First-principles data

compound, symmetry, functional, result
MnBi₄Se₇, "C2/m, no. 12", r2SCAN+rVV10, 6s-projected electron count per Bi site in the occupied bands 2.0; normalized first moment of the occupied Bi 6s projected density of states about the VBM -10.49 eV; 6p-projected electron count per Bi site in the occupied bands 2.3; 3d-projected electron count per Mn site in the occupied bands 5.3; normalized first moment of the occupied Mn 3d projected density of states about the VBM -2.99 eV; 4p-projected electron count per Se site in the occupied bands 4.6
ordered CaHf₀.₅Ti₀.₅As₂, "P2/m, no. 10", r²SCAN, 5d-projected electron count per Hf site in the occupied bands 2.8; 3d-projected electron count per Ti site in the occupied bands 2.7; DOS-weighted average of E − E_F over occupied Ti 3d states -2.43 eV; 4s-projected electron count per As site in the occupied bands 1.7; DOS-weighted average of E − E_F over occupied As 4s states -10.66 eV; 4p-projected electron count per As site in the occupied bands 4.2
IrSnAlO₆, "P3̄1c, no. 163", r²SCAN, 3p-projected electron count per Al site in the occupied bands 0.6; normalized first moment of the occupied Al 3p projected density of states about the VBM -5.42 eV; 5s-projected electron count per Sn site in the occupied bands 0.7; normalized first moment of the occupied Sn 5s projected density of states about the VBM -8.02 eV; 5p-projected electron count per Sn site in the occupied bands 0.9; normalized first moment of the occupied Sn 5p projected density of states about the VBM -5.72 eV
SnAlAsO₆, "P3̄1c, no. 163", r²SCAN, 4s-projected electron count per As site in the occupied bands 0.6; normalized first moment of the occupied As 4s projected density of states about the VBM -9.48 eV; 4p-projected electron count per As site in the occupied bands 1.2; normalized first moment of the occupied As 4p projected density of states about the VBM -5.48 eV; 2p-projected electron count per O site in the occupied bands 5.0; normalized first moment of the occupied O 2p projected density of states about the VBM -2.78 eV
InZnAu₆, "Fmmm, no. 69", r²SCAN, 5d-projected electron count per Au site in the occupied bands 9.7; DOS-weighted average of E − E_F over occupied Au 5d states -4.63 eV; 3d-projected electron count per Zn site in the occupied bands 10; DOS-weighted average of E − E_F over occupied Zn 3d states -7.78 eV; 5s-projected electron count per In site in the occupied bands 1.3; DOS-weighted average of E − E_F over occupied In 5s states -6.44 eV
3R-CaGe₂, "R3̄m, no. 166", r²SCAN, 4s-projected electron count per Ge site in the occupied bands 1.5; DOS-weighted average of E − E_F over occupied Ge 4s states -8.95 eV; 4p-projected electron count per Ge site in the occupied bands 3.1; DOS-weighted average of E − E_F over occupied Ge 4p states -3.27 eV
IrRh₂CaC, "P4/mmm, no. 123", r²SCAN, 4d-projected electron count per Rh site in the occupied bands 8.3; DOS-weighted average of E − E_F over occupied Rh 4d states -2.48 eV; 5d-projected electron count per Ir site in the occupied bands 7.9; DOS-weighted average of E − E_F over occupied Ir 5d states -2.86 eV; 2p-projected electron count per C site in the occupied bands 3.3; DOS-weighted average of E − E_F over occupied C 2p states -5.86 eV
SrCuAs2O7, P21/c, r2SCAN+U, 2p-projected electron count per O site in the occupied bands 5.0; normalized first moment of the occupied O 2p projected density of states about the VBM -2.44 eV